When the IrSn₂ (311) surface in Fm3̄m, #225 (9.6 Å film) is calculated with optB86b-vdW (remark: doubtful: it includes the strain energy of another functional's geometry), the surface formation energy is 1.33 J/m².
When the WRh (101) surface in P4/mmm, #123 (11.2 Å film) is calculated with LDA (remark: doubtful: it includes the strain energy of another functional's geometry), the surface formation energy is 3.20 J/m².
When the MgYPdAu (110) surface in F4̄3m, #216 (11.9 Å film) is calculated with PET-OMAD-S (machine-learned potential), the surface formation energy is 0.99 J/m².
When the (010) surface of CsBF4 in Pnma (8.7 Å film) is calculated with HISS (remark: doubtful: it includes the strain energy of another functional's geometry), the surface formation energy is 0.15 J/m².
We ran r2SCAN+SOC on the Sc₅GaTe₄ (100) surface in I4/m, #87 (9.1 Å film) (remark: doubtful: it includes the strain energy of another functional's geometry) and found that its surface formation energy is 0.87 J/m².
We ran HSE06 on the (110) surface of Ni5In3Sn2 in Cmcm (7.9 Å film) (remark: doubtful: it includes the strain energy of another functional's geometry) and found that its surface formation energy is 1.39 J/m².
We ran BEEF-vdW on the Sc₂NiAs (010) surface in Amm2, #38 (5.5 Å film) (remark: doubtful: it includes the strain energy of another functional's geometry) and found that its surface formation energy is 1.61 J/m².
We ran HSEsol+SOC on the PdHg (001) surface in P2₁3, #198 (5.2 Å film) (remark: doubtful: it includes the strain energy of another functional's geometry) and found that its surface formation energy is 0.92 J/m².
We ran PBEsol on the (10-10) surface of Pb6STe5 in P-3m1 (3.9 Å film) and found that its surface formation energy is 0.47 J/m².
We ran TM on the (100) surface of SrMgPtGa2 in Imm2 (4.4 Å film) (remark: doubtful: it includes the strain energy of another functional's geometry) and found that its surface formation energy is 1.02 J/m².
When the In₃Ga₂Sn₂ (110) surface in C2/m, #12 (9.1 Å film) is calculated with HSE06 (remark: doubtful: it includes the strain energy of another functional's geometry), the surface formation energy is 0.39 J/m².
When the (11-20) surface of V6WO12 in R-3 (8.9 Å film) is calculated with PET-OMat-S (machine-learned potential), the surface formation energy is 0.91 J/m².
When the tetragonal molybdenum monoboride (100) surface (7.8 Å film) is calculated with HSE12s (remark: doubtful: it includes the strain energy of another functional's geometry), the surface formation energy is 4.15 J/m².
We ran HSE06 on the Ca₂Ti₂SnO₈ (110) surface in C2/m, #12 (10.5 Å film) and found that its surface formation energy is 0.86 J/m².
When the CaCu₂Si (101̄0) surface in P6₃/mmc, #194 (3.5 Å film) is calculated with WC (remark: doubtful: it includes the strain energy of another functional's geometry), the surface formation energy is 1.65 J/m².
When the (110) surface of ScZrRuCo in F-43m (6.7 Å film) is calculated with BEEF-vdW (remark: doubtful: it includes the strain energy of another functional's geometry), the surface formation energy is 2.01 J/m².
We ran HSE12 on the (110) surface of YScAgCu in F-43m (4.8 Å film) (remark: doubtful: it includes the strain energy of another functional's geometry) and found that its surface formation energy is 1.10 J/m².
When the NiCuAl₄ (101̄0) surface in P3̄m1, #164 (7.3 Å film) is calculated with r²SCAN, the surface formation energy is 1.19 J/m².
We ran r2SCAN+rVV10 on the Mg₂PdSn₂ (001) surface in I4₁/amd, #141 (9.8 Å film) (remark: doubtful: it includes the strain energy of another functional's geometry) and found that its surface formation energy is 0.92 J/m².
We ran HISS on the Pd₂Cu (101) surface in I4/mmm, #139 (13.2 Å film) (remark: doubtful: it includes the strain energy of another functional's geometry) and found that its surface formation energy is 1.56 J/m².
When the TiTa₈ (100) surface in I4/mmm, #139 (9.8 Å film) is calculated with EAM (force field), the surface formation energy is 2.47 J/m².
We ran r²SCAN on the (001) surface of Pb2SnS3 in Immm (18.6 Å film) and found that its surface formation energy is 0.39 J/m².
We ran PBEsol on the PbCO₂Cl (110) surface in C2/m, #12 (4.1 Å film) and found that its surface formation energy is 0.14 J/m².
When the Mg₄Ir₂GeSi (112̄0) surface in P6̄m2, #187 (10.5 Å film) is calculated with PET-OMat-S (machine-learned potential), the surface formation energy is 1.18 J/m².